We ran r²SCAN on an O atom (bonded to 2 In and 1 Zn; 3.68 Å from the defect) at interstitial H (charge +1; as a hydroxyl; nearest metals Ga at 2.4 Å, In at 2.6 Å, In at 2.8 Å, Zn at 2.9 Å and Ga at 3.1 Å) in melt-quenched amorphous InGaZnO4 (quench rate 270 K/ps) (remark: such values missed their lab check; a learned potential made the glass) and found that its quadrupole coupling C_Q of ¹⁷O is 5.36 MHz and its field-gradient asymmetry η is 0.34.